Compound; Space group; System; Functional; Remark; Result
SnBaTeO6; P-31c; holes; HSE06+SOC; The holes are so heavy that they may hop rather than move in bands, which the calculation assumes; "thermopower at room temperature for a doping level of 1e+18 cm⁻³ 790 μV/K; thermopower at room temperature for a doping level of 1e+19 cm⁻³ 592 μV/K; thermopower at room temperature for a doping level of 1e+20 cm⁻³ 394 μV/K; thermopower at room temperature for a doping level of 1e+21 cm⁻³ 197 μV/K"
Ag3AsF12; P-1; -; DFT-r2SCAN; -; "average phonon wavenumber 278 1/cm; Debye temperature from the mean phonon frequency 533 K; maximum phonon gap width Δω_max 44 1/cm; E_ZPE 51.7 meV per atom; heat capacity per unit mass at constant volume and 298 K 0.529 J/(g K)"
AlIrRuHf; F-43m; -; DFT-r2SCAN; -; "average phonon wavenumber 194 1/cm; Debye temperature from the mean phonon frequency 371 K; maximum phonon gap width Δω_max 62 1/cm; E_ZPE 36.0 meV per atom; heat capacity per unit mass at constant volume and 298 K 0.185 J/(g K)"
Sn4Pt; Ccce; -; DFT-r2SCAN; without LO-TO splitting; highest optical phonon frequency at Γ 152 1/cm
TaNiGa; F-43m; at 300 K; DFT-r2SCAN; -; "phonon frequency below which 50% of the heat is carried for a grain size of 100 nm 97 1/cm; phonon frequency below which 90% of the heat is carried for a grain size of 100 nm 186 1/cm"
EuCl3O12; P63/m; -; PBEsol+U; without LO-TO splitting; highest optical phonon frequency at Γ 1287 1/cm
alpha-Sc; -; -; DFT-r2SCAN; -; "mean linear thermal expansivity at 1000 K 11.0 ppm/°C; mean linear thermal expansivity at 1300 K 11.2 ppm/°C"
Mg2Bi3Sb3O14; R-3m; electrons in the conduction band; HSE06+SOC; -; "thermopower at 600 K for a doping level of 1e+18 cm⁻³ -600 μV/K; thermopower at 600 K for a doping level of 1e+19 cm⁻³ -404 μV/K; thermopower at 600 K for a doping level of 1e+20 cm⁻³ -222 μV/K; thermopower at 600 K for a doping level of 1e+21 cm⁻³ -101 μV/K"
bornhardtite (Co3Se4); -; -; r²SCAN and HSE06; -; static dielectric constant ε_0 14.7
PtSe2F; P-1; for T = 300 K; r²SCAN+rVV10; -; "ω at 50% κ_ph accumulation 46 1/cm; ω at 90% κ_ph accumulation 111 1/cm"
MnP-type ZrTe; -; -; DFT-r2SCAN; -; "root-mean-square displacement of Zr along one axis at 298 K 0.076 Å; root-mean-square displacement of Te along one axis at 298 K 0.076 Å"
Pr4O8PCl; Pmn21; -; DFT-r2SCAN; -; "shortest P–O bond length 1.54 Å; shortest Pr–O bond length 2.35 Å; shortest O–Cl bond length 2.99 Å"
NiZr3O; Cmcm; -; DFT-r2SCAN; -; "root-mean-square displacement of Zr along one axis at 298 K 0.068 Å; root-mean-square displacement of Ni along one axis at 298 K 0.093 Å; root-mean-square displacement of O along one axis at 298 K 0.074 Å"
TlSbTe2; R-3m; -; r²SCAN+rVV10; -; "average phonon wavenumber 73 1/cm; Debye temperature from the mean phonon frequency 140 K; maximum phonon gap width Δω_max 0 1/cm; E_ZPE 13.6 meV per atom; heat capacity per unit mass at constant volume and 298 K 0.170 J/(g K)"
rock-salt SrO; Fm-3m; electrons; r²SCAN+SOC; -; "maximum S²σ/τ at room temperature 11 ×10¹⁰ W/(m K² s); maximum S²σ/τ at 600 K 30 ×10¹⁰ W/(m K² s); maximum S²σ/τ at 900 K 55 ×10¹⁰ W/(m K² s)"
AgYCa2S4; P2/m; -; DFT-r2SCAN; -; "strongest IR peak position 215 1/cm; absolute infrared intensity of the most intense band 1102 km/mol; total intensity of the IR-active modes 3801 km/mol; frequency of the highest polar LO mode 344 1/cm"